First-principles data

formula	space group	system	functional	electron affinity [eV]
monoclinic BiSbTe$_3$	P2$_1$/m	free-standing 2D crystal, 1L nanosheet	HSE06@PBE	4.12